With r²SCAN+rVV10, we obtain for tetragonal (P42/nmc) Hf0.5Zr0.5O2 (clamped to the polar phase's (011) plane at 0% biaxial strain, in its own lowest orientation, one quasi-random Hf16Zr16O64 cell) a Bader charge of Hf (average) of 2.74 e, a Bader charge of Zr (average) of 2.70 e and a Bader charge of O (average) of -1.36 e.
Calculations on tetragonal (P42/nmc) HfO2 (clamped to the polar phase's (011) plane at -1% biaxial strain, in its own lowest orientation) with r²SCAN+rVV10 (remark: the tetragonal cell is distorted, and is tetragonal only on average) yield a Bader charge of Hf (average) of 2.73 e and a Bader charge of O (average) of -1.37 e.